Computed values

L12 Pt$_{3}$Co; HSE06; density of states within about 0.4 eV of the Fermi level 0.534 states/eV per atom; spin polarisation near the Fermi level -1.72 %; largest spin moment on one atom 2.495 μB; vs expt.: ordered moment = 1.64 μB (Cu3Au type, for Co, atomically ordered)
Ga$_{2}$AlN$_{2}$As (space group P3m1), 6 GPa; LDA; density of states within about 0.4 eV of the Fermi level 0.136 states/eV per atom